DFT results

Formula, Symmetry, Case, Theory, Remark, Result, measured
β-K2SO4-type dibarium silicate, -, arsenic at the silicon position, r²SCAN with HSE06 band edges, -, emission linewidth at 300 K for hole capture by the -1 charge state 0.73 eV, -
Sr(Ru₀.₇₅As₀.₂₅)₂O₆, P3̄1m, substitutionally disordered alloy, r2SCAN, -, mean atomic volume 13.5 Å3/atom, -
ordered LiTa₀.₇₅Nb₀.₂₅O₃, R3, "neutral niobium-site vacancy, at the Nb-rich extreme", r2SCAN, -, formation energy before relaxation 19.81 eV; total magnetic moment change ΔM 1 μ_B, -
BaSr₂O₃, Immm, -, r2SCAN, -, hull distance 25 meV/atom; atomization energy per atom 5.24 eV atom⁻¹; density 5.38 g cm⁻³, -
GaAs, -, "Br migration by the interstitial mechanism, zinc-blende, charge +1", RPA+ on HSE06's orbitals, not checked against measurements, migration barrier in all three dimensions 1.13 eV, -
HoMn₄Al₈, I4/mmm, dilute solid solution of tellurium, r2SCAN, it replaces Al, ΔH_sol at saturation 2.88 eV; solute-induced volume change 10.2 Å³ per solute atom, -
Mg4SnSe6, Cc, "Se vacancy, site 4a at 0.12 0.27 0.29", r²SCAN+rVV10 with HSE06 band edges, further charges may be stable, photoluminescence linewidth at 300 K for recombination of a conduction-band electron with the defect in charge state +2 0.63 eV, -
wurtzite gallium mononitride, -, phosphorus at the nitrogen position adjacent to a nitrogen self-interstitial, HSE06, P_N–N_i(+5) has rearranged away from the named sites; P_N–N_i(+5) may not be converged; P_N–N_i(+3) has rearranged away from the named sites; the host may rearrange around P_N–N_i(+5), transition level (5+/3+) above E_v 0.28 eV; transition level (5+/3+) below E_c 2.91 eV, -
PrPt₄B, P6/mmm, "(101̄1) face, terminated by a half layer of Pr over B", r2SCAN, -, surface formation energy 1.58 J m-2, -
SrHfO₃ (strontium hafnium oxide), Cmcm, -, r2SCAN, -, hull distance 0.0 meV/atom; atomization energy per atom 6.98 eV atom⁻¹; density 7.63 g cm⁻³; formation energy E_f calculated with spin–orbit coupling (SOC) -3.645 eV atom⁻¹, "SrHfO3 (monoclinic): formation enthalpy -1827 kJ/mol; SrHfO3 (orthorhombic perovskite, Pnma): density 7.6 g/cm³"
HfGeTe, P4/nmm, "neutral tellurium-site vacancy, at the Te-rich extreme", r²SCAN+rVV10, -, formation energy before relaxation 3.73 eV, -
Nb₂CS MAX phase, -, dilute solid solution of aluminum, r2SCAN, it replaces S; with a chemical potential of -2.07 eV for the replaced atom, heat of solution with respect to the pure elemental solute 0.69 eV, -